Crystal	Space group	System	Method	Remark	Result
a-InGaZnO₄ cooled at a rate of 3 × 10¹² K/s	-	O atom (bonded to 2 In and 1 Ga; to 2 In and 2 Ga without the defect; 1.45 Å from the defect) at an O vacancy (charge +2; the missing O was bonded to 2 In and 1 Ga; nearest metals In at 2.0 Å, Ga at 2.1 Å, Ga at 2.5 Å, In at 2.7 Å and Ga at 3.3 Å)	LAK on r²SCAN geometries	such values missed their lab check; a learned potential made the glass	oxygen-17 quadrupolar coupling C_Q 4.47 MHz
amorphous Ga-Zn oxide (Ga:Zn = 2:1)	-	Zn atom (bonded to 4 O; 2.51 Å from the defect) at interstitial H (charge -1; as a hydroxyl; nearest metals Ga at 2.4 Å, Zn at 2.5 Å, Zn at 2.6 Å, Zn at 2.6 Å and Ga at 2.7 Å)	LAK on r²SCAN geometries	such values missed their lab check; a learned potential made the glass; metals trap two of the electrons; includes a lasting rearrangement of the glass	nuclear quadrupole coupling constant C_Q of ⁶⁷Zn 24.1 MHz
bare α-Al2O3(0001)	-	surface Al atom (bonded to 6 O; 0.7 Å below the adsorbate-free surface's top heavy atom) beside reacted SiMe2Cl2 (split into C2H6ClSi (on O) and Cl (on Al)), coverage 0.73 per nm²	r²SCAN on r²SCAN+rVV10 geometries	other products may be lower	atoms-in-molecules (AIM) charge on Al in the ground state 2.49 e; Bader charge of Al with the core hole (hole charge included) 2.92 e
rutile SnO₂	P4₂/mnm, No. 136	Re-for-Sn substitution, lowest formation energy configuration for each q	HSE06	not checked against measurements	(+/2+) defect level above the top of the valence band 1.79 eV; dε(+2/+1)/dP, referenced to the VBM 4 meV/GPa; pressure coefficient of the (+2/+1) transition level relative to the conduction band, as depth below the CBM 51 meV/GPa
pre-reaction complex of the gas-phase protolysis InCl₃ + HBr → InBrCl₂ + HCl	-	spin singlet	ωB97M-V//ωB97X-D3(BJ)	not checked against measurements	relative enthalpy ΔH at 298 K (isolated reactants taken as zero) -33.0 kJ/mol
a-InGaZnO (In:Ga:Zn = 3:2:1)	-	Ga atom (bonded to 5 O; 3.75 Å from the defect) at interstitial H (charge -1; as H on metal; nearest metals Ga at 1.5 Å, In at 2.3 Å, Ga at 3.4 Å, Ga at 3.7 Å and Zn at 3.8 Å)	LAK on r²SCAN geometries	such values missed their lab check; a learned potential made the glass; usually not the lowest form at this charge; includes a lasting rearrangement of the glass	⁷¹Ga quadrupole coupling C_Q (eQV_zz/h) 13.6 MHz
N on O's site near the interface of amorphous Al2O3 on amorphous InGaZnO4	-	2.6 Å into the amorphous Al2O3 from interface 2, at a site bonded to 2 Al	HSE06	one site in one model; its depth differs with its charge; this method missed its lab check	a_iso (14N, atom with the most spin, q = +4) 42.1 MHz
shorted metal-ferroelectric-metal structure of Pca2_1 HfO₂(001) with Mo(110) as top and bottom electrodes	-	8 cation planes thick, bcc Mo strained to fit the film, abrupt single-domain model, polarization counted from cubic fluorite, with 1 O added for each outermost cation at its top interface, polarized toward the top interface	r²SCAN+rVV10	not checked against measurements	Ez in the film (+z along the out-of-plane polarization) 0.2 MV/cm